DFT results

## TiZr2S3Cl3 (Pmmn, orthorhombic)
r2SCAN+rVV10 results
bulk modulus B0: 39 GPa

## ReTcAlB2 (Cmcm)
r²SCAN results
heat of formation: -0.39 eV atom⁻¹